Simulation summary

When a C atom (in C5H9O2; bonded to 2 C and O) of reacted acetylacetone (enol) (turned into C5H9O2 (with H from the slab, on Si)) on Si(100)-(2×1) with two H atoms per dimer, one at each end (coverage = 0.85/nm2) is calculated with PBEsol ΔSCF on r²SCAN+rVV10 geometries (remark: not checked against measurements; other products may be lower), the core-level C 1s binding-energy shift (relative to C bonded to O and 2 C in gaseous Hacac, 1.31, 1.38 and 1.49 Å from its heavy neighbours) is -2.21 eV.
We ran ωB97M-V//ωB97X-D3(BJ) on CoCl(OH)⁻(g) → CoCl(g) + OH⁻(g) (remark: not checked against measurements) and found that its dissociation energy at 0 K is 4.21 eV.
When dissociation of adsorbed AlCl₃F into AlCl₂F* and Cl* on Al-terminated Al₃Ta(110) is calculated with rev-vdW-DF2 (remark: this method puts whole depositions too far uphill), the reaction energy (each species adsorbed separately) is -0.10 eV.
When a Si atom (in H8NSi3; bonded to 2 H and N, and to O of the surface) of the adsorbed product of the step O-H* + SiH3(NSi2H6) → O-SiH2(NSi2H6)* + H2 on a-SiO₂ (4.1 OH/nm²) (coverage = 0.69/nm2) is calculated with HSE06 ΔSCF on r²SCAN+rVV10 geometries (remark: its lab check passed, but had no case like this; one small patch, and a learned potential made the glass; the surface is metastable, as it has a lower form; the product may have lower forms), the core-level Si 2p3/2 binding energy (from the vacuum level of the adsorbate-free surface, calibrated to one measured line) is 107.51 eV and the core-level Si 2p3/2 binding-energy shift (relative to the substrate's own line) is -1.40 eV.
We ran r²SCAN+rVV10 on a 6-atom W cluster on Cu(100) (remark: this method missed its lab check; reactions weren't searched for, so a lower one may exist) and found that its energy of a form that breaks surface bonds, relative to the lowest intact form is -2.12 eV.
We ran rev-vdW-DF2 on the H in-diffusion saddle point for the Al termination of RuAl(100) (between the most stable absorbed states of H at depths ≤ 2.15 Å and 2.15–4.3 Å, at 1.4 atoms/nm²) and found that its vibrational frequency of H in the fixed host (lower of two modes across the path) is 1427 cm⁻¹ and its vibrational frequency of H in the fixed host (higher of two modes across the path) is 1540 cm⁻¹.
When the Cr_C defect in 3C-silicon carbide (dopant-favourable growth limit, (Δμ_Cr, Δμ_C) = (-0.15, -0.27) eV with respect to the elements) is calculated with r²SCAN with HSE06 band edges (remark: the defect may not keep this charge in a larger cell; an unsure finite-size correction; not checked against measurements), the formation energy with Fermi level at valence band top (charge +4) is 3.56 eV.
We ran r²SCAN on an unrelaxed geometry taken from a crystal on gaseous V(NMe2)4 (from the crystal with space group P-1, 4 formula units per primitive cell) and found that its energy of the S = 3/2 state relative to the S = 1/2 state is 282 kJ/mol.